amorphous In-Zn mixed oxide with a molar In-to-Zn ratio of 1:3, Zn atom (bonded to 4 O; 3.23 Å from the defect) at an O vacancy holding one H (charge -1; as H on metal; the missing O was bonded to 1 In and 3 Zn; nearest metals Zn at 1.9 Å, Zn at 2.1 Å, Zn at 2.1 Å, In at 2.2 Å and Zn at 3.1 Å) by DFT-r2SCAN (remark: not checked against measurements; a learned potential made the glass; it may ionize in a larger cell; metals trap two of the electrons, and in HSE06 such forms are almost never as stable as charge +1; without the cell's charged background, about 0.2 eV higher per unit of positive charge; with the core hole its sign may differ) → initial-state contribution to the Zn 1s binding energy shift from the average over Zn atoms in the defect-free film 0.53 eV, initial-state ΔBE(Zn 1s) vs. the same atom without the defect 0.10 eV
diamond cubic Si, complex formed by a substitutional Ga impurity and a Ni interstitial, N↑ − N↓ equivalent to 1 μB at q = 0 and 0 μB at q = -1 by r2SCAN + one-dimensional multiphonon theory with HSE06 coupling (remark: other routes probably dominate; depends on where the coupling is taken; such values missed their lab check badly, and real capture can be far faster) → electron-capture cross section of the 0 charge state at 300 K, direct multiphonon process 3e-21 cm²